| Crystal | Space group | System | Functional | Remark | Result |
|---|---|---|---|---|---|
| TaNbTe₄ | P6̄m2, no. 187 | neutral Te monovacancy (next to 3 Nb), simulation box of 24 atoms | PBE+D3(BJ) | doubtful | average DOS within approximately ±0.4 eV of the Fermi level 0.590 states/eV per atom |
| Co₂HfSi₂ | I4/mmm, no. 139 | (100) surface plane, 7.5 Å slab | WC | doubtful: it includes the strain energy of another functional's geometry | γ_surf 3.0 J m⁻² |
| silicon (Si) | Cmcm, no. 63 | - | PET-OMat-S (machine-learned potential) | - | maximum phonon frequency at Γ (simulation cell) 506.5 cm⁻¹ |
| InGaAlSb₃ | P3m1, no. 156 | (112̄0) surface plane, 4.4 Å slab | PBEsol | - | calculated band gap 1.1 eV |
| Pt2S2SeTe | Pm | Br substituting for Te, 1 in 4 | PBE+D3(BJ) | - | lattice parameter a 4.989 Å; unit-cell edge length b 3.702 Å; length of lattice vector c 6.465 Å; average nearest-neighbor distance at the 3-coordinate dopant site 2.673 Å; per-atom volume change ΔV/V0 0.157 % |
| WC-type tungsten mononitride | - | (112̄0) surface plane, 10.0 Å slab | r2SCAN | - | DOS at the Fermi level 0.299 states/eV per atom |
| WTi₃Si₃Ge | Pm, no. 6 | - | r2SCAN+rVV10 | - | average DOS within approximately ±0.4 eV of the Fermi level 0.498 states/eV per atom |
| La₃Sn | Pm3̄m, no. 221 | (111) surface plane, 11.7 Å slab | PBE | - | work function Φ 3.1 eV |
| Na₃ZrF₈ | Cmcm, no. 63 | neutral Zr-on-Na antisite (site 2 of 2), relative to the pure elements, supercell of 24 atoms | r2SCAN | doubtful: it includes the strain energy of another functional's geometry | ΔEf -8.0 eV |
| MgZnO₂ | R3̄m, no. 166 | (112̄0) surface plane, 9.0 Å slab | PBEsol | - | valence band maximum below the vacuum level 4.9 eV |
| Sc₃AlIn₂N₆ | P31m, no. 157 | neutral Sc monovacancy, simulation box of 36 atoms | RPBE | - | calculated width of the largest electronic gap close to EF 0.870 eV; calculated E_gap (HOMO-LUMO) 0.255 eV |
| Ti₄InC₂Sb | P6̄m2, no. 187 | neutral Ti monovacancy (site 2 of 2), relative to the pure elements, supercell of 32 atoms | RPBE | doubtful: it includes the strain energy of another functional's geometry | ΔEf 4.3 eV |